First-principles data

Q: What does DFT (r2SCAN) give for PdCu3Ir4 (C222, No. 21)?
A: The density is 16.56 g/cm³, the mean distance to the nearest neighbour is 2.642 Å, the lattice constant a is 5.353 Å, the lattice constant b is 7.456 Å, the lattice constant c is 5.357 Å and the mean distance from Cu to its 12 nearest neighbours is 2.661 Å.

Task: estimate the DFT (r2SCAN) result for a (100)-oriented surface of Ga2Zn2Mn3 (C2/m, No. 12) (9.0-Å-thick slab) (remark: doubtful: it includes the strain energy of another functional's geometry).
Answer: surface energy 1.35 J/m2

Task: estimate the DFT (PBEsol) result for a Bi-on-Sb substitution (4-fold site) in Cu4PdSr2Sb3 (C222, No. 21) (1 in every 9 substituted).
Answer: density of states within about 0.4 eV of the Fermi level 0.302 states/eV per atom

Q: What does DFT (r2SCAN) give for In2SrI4 (C2/m, No. 12)?
A: The volume is 44.4 Å³/atom.